We ran WC on TiWNi4(100) [C2/m] (15.7 Å film) (remark: doubtful: it includes the strain energy of another functional's geometry) and found that its γ_surf is 3.20 J m⁻².
When Co2NiSi6(100) [Immm] (3.8 Å film) is calculated with LDA (remark: doubtful: it includes the strain energy of another functional's geometry), the γ_surf is 1.94 J m⁻².
When L10 PtNi(110) (9.5 Å film) is calculated with PBEsol, the γ_surf is 2.47 J m⁻².
We ran PBE on the (11-20) surface of Ca2N [R-3m] (5.4 Å film) and found that its γ_surf is 0.86 J m⁻².
We ran RPBE on the (100) surface of WMoSi4 [C2/m] (8.1 Å film) (remark: doubtful: it includes the strain energy of another functional's geometry) and found that its γ_surf is 2.22 J m⁻².
When the (11-20) surface of Ti2Sn [P63/mmc] (7.0 Å film) is calculated with PBE (remark: doubtful: it includes the strain energy of another functional's geometry), the γ_surf is 1.41 J m⁻².
We ran PBE on 2-MnP4(010) (10.8 Å film) (remark: doubtful) and found that its γ_surf is 0.86 J m⁻².
When CuO(101) [P42/mmc] (7.7 Å film) is calculated with PBE, the γ_surf is 0.60 J m⁻².
We ran MACE-MPA-0+D3(BJ) (machine-learned potential) on GeZrO4(100) [Cmmm] (6.5 Å film) and found that its γ_surf is 0.85 J m⁻².
When GaAlO3(11-20) [R-3] (9.8 Å film) is calculated with MS2 (remark: doubtful: it includes the strain energy of another functional's geometry), the γ_surf is 1.87 J m⁻².
We ran vdW-DF-cx on MnP-type RhGe(001) (6.5 Å film) (remark: doubtful: it includes the strain energy of another functional's geometry) and found that its γ_surf is 1.87 J m⁻².
We ran r2SCAN on BaAu2PbO4(010) [C2/m] (5.7 Å film) (remark: doubtful: it includes the strain energy of another functional's geometry) and found that its γ_surf is 0.47 J m⁻².
When TiCoSi4(010) [Amm2] (3.5 Å film) is calculated with MACE-MPA-0 (machine-learned potential), the γ_surf is 1.27 J m⁻².
When RuNiAl2(110) [P4/mmm] (8.4 Å film) is calculated with r2SCAN (remark: doubtful: it includes the strain energy of another functional's geometry), the γ_surf is 2.13 J m⁻².
When ordered RbCsSe1.5S1.5(010) [Cm] (11.9 Å film) is calculated with PBE, the γ_surf is 0.18 J m⁻².
When KMgAs(11-20) [P63mc] (6.7 Å film) is calculated with revPBE+D3 (remark: doubtful: it includes the strain energy of another functional's geometry), the γ_surf is 0.60 J m⁻².
When ordered Zr0.5Ti0.5S2(010) [P21/m] (7.3 Å film) is calculated with PET-OMAD-S (machine-learned potential), the γ_surf is 0.76 J m⁻².
We ran PET-OMat-S (machine-learned potential) on NiAl(001) [P213] (6.9 Å film) and found that its γ_surf is 1.84 J m⁻².
When Al2Cd(100) [I4/mmm] (9.1 Å film) is calculated with PBEsol (remark: doubtful: it includes the strain energy of another functional's geometry), the γ_surf is 0.81 J m⁻².
When TaMoN2(10-10) [P-3m1] (7.5 Å film) is calculated with PET-OMat-S (machine-learned potential), the γ_surf is 1.94 J m⁻².
When In3AsP2(110) [P4mm] (11.3 Å film) is calculated with PET-OMat-S (machine-learned potential), the γ_surf is 0.26 J m⁻².
When the (010) surface of NaLi2Sc3N3Cl3 [Cm] (15.0 Å film) is calculated with PBEsol, the γ_surf is 1.07 J m⁻².
We ran PET-OMat-S (machine-learned potential) on HfTi5N6(100) [C2/m] (6.5 Å film) and found that its γ_surf is 1.32 J m⁻².
We ran PET-MAD-S 1.6 (machine-learned potential) on Pd3B(001) [Pnma] (9.7 Å film) and found that its γ_surf is 1.48 J m⁻².
Measurements on Co (Fm-3m) find a mean surface energy of 2.282 J/m² (high temperature, near melting point). We ran PET-OMat-S (machine-learned potential) on face-centered cubic Co(111) (14.2 Å film) and found that its γ_surf is 2.06 J m⁻².
When the (11-20) surface of HgMgSeTe [R3m] (9.0 Å film) is calculated with PBE, the γ_surf is 0.20 J m⁻².
We ran LDA on MoP(11-20) [P-6m2] (4.8 Å film) (remark: doubtful: it includes the strain energy of another functional's geometry) and found that its γ_surf is 2.61 J m⁻².
When KCaCO3F(11-20) [P-6m2] (12.9 Å film) is calculated with vdW-DF2 (remark: doubtful: it includes the strain energy of another functional's geometry), the γ_surf is 0.63 J m⁻².
We ran PBE on the (001) face of clinosafflorite (CoAs2) (8.0 Å film) (remark: doubtful: it includes the strain energy of another functional's geometry) and found that its γ_surf is 1.03 J m⁻².
When TiSnSe4(110) [Imma] (5.2 Å film) is calculated with PBE (remark: doubtful: it includes the strain energy of another functional's geometry), the γ_surf is 0.20 J m⁻².
When TiWTaC3(11-20) [P3m1] (6.2 Å film) is calculated with MACE-MPA-0 (machine-learned potential), the γ_surf is 2.68 J m⁻².
We ran PBE+D3(BJ) on ordered In0.5Ga0.5P0.5Sb0.5(11-20) [R3m] (4.2 Å film) (remark: doubtful: it includes the strain energy of another functional's geometry) and found that its γ_surf is 0.41 J m⁻².